DFT results

Al$_{6}$P$_{3}$Sb$_{2}$As (Pm, #6); PET-MAD-S 1.6 (machine-learned potential); shear modulus (Hill average): 37.85 GPa; Young's modulus (Hill average): 95.21 GPa; highest zone-centre vibration of the computed cell: 419.1 cm⁻¹; energy of mixing from Al2PAs and Al2PSb in the Pm structure: 15.40 meV/atom; Poisson's ratio (Hill average): 0.258; Vickers hardness (empirical estimate): 5.716 GPa
Al$_{5}$GaAs$_{6}$ (C2/m, #12), (1 0 0)-oriented surface, slab thickness = 13.4 Å; DFT-LDA; work function: 4.86 eV
WZrN$_{2}$ (P$\bar{6}$m2, #187), $\mathrm{V_{Zr}}$ (q = 0), periodic cell with 32 atoms; GGA-PBEsol; density of states within about 0.4 eV of the Fermi level: 0.411 states/eV per atom
FeTi2S2Se2 (C2/m), (110) surface, 9.7 Å film; r²SCAN (remark: doubtful); density of states at the Fermi level: 0.660 states/eV per atom
B2O3 (R-3c), sheet, 2 layers; r²SCAN+rVV10; ionization energy: 7.50 eV
ordered WS$_{1.5}$Se$_{0.5}$ (P3m1, #156), substitutional vanadium impurity at the W site (next to 6 S), 25% V-doped; PBE+D3(BJ); lattice constant a: 3.183 Å; lattice constant c: 12.13 Å; mean distance from the doped site to its 6 nearest neighbours: 2.358 Å; change in volume per atom: -1.258 %
WMo2 (Fmmm), (100) surface, 7.8 Å film; EAM (force field); surface energy: 2.66 J/m2
CdI2-type FeBr2 (P-3m1), sheet, 1 layer; r²SCAN+rVV10; work function: 5.25 eV
ZrMoSeTe3 (Pm); rev-vdW-DF2; density of states within about 0.4 eV of the Fermi level: 0.429 states/eV per atom
gamma-indium monoselenide, ultrathin sheet, 1 monolayer; HSE06@PBE; computed smallest direct gap: 2.374 eV; vs measured: bulk InSe (rhombohedral, R3m): smallest direct gap 1.35 eV
Al$_{2}$InScN$_{4}$ (P3m1, #156), (11$\bar{2}$0)-oriented surface, slab thickness = 6.6 Å; r²SCAN (remark: doubtful: it includes the strain energy of another functional's geometry); surface energy: 1.60 J/m2
rock-salt CrN (Fm-3m), Mo substituting for Cr, 1 in 16; GGA-PBEsol (remark: not the ground state); substitution energy: -0.09 eV